When SiC (phase not stated) is measured, the band gap is 3.25 eV. 51R-SiC was studied in GGA-PBE, where its theoretical energy band gap equals 2.0 eV.
In2GaAs3 in I-4m2 (-1.6% biaxial strain in the (001) plane) was studied in r²SCAN+rVV10, where its theoretical energy band gap equals 0.0 eV.
Al3PAs2 in Imm2, #44 (-1.5% uniaxial strain along [010], other dimensions held) was studied in HSE06@PBE, where its theoretical energy band gap equals 2.0 eV.
Within rev-vdW-DF2, SnGeO2 in P4mm, #99 is found to have a theoretical energy band gap of 0.8 eV.